Calculated properties

## Ga2AsCl (Pmn21), +2% biaxial strain in the (001) plane, other dimensions held
HSE06@PBE results
calculated band-gap energy: 1.25 eV

## monoclinic Ge3MoSi3W2 (Cm), [001] axis strained uniaxially by +1.5%
SevenNet-0 (machine-learned potential) results
volume: 14.6 Å³/atom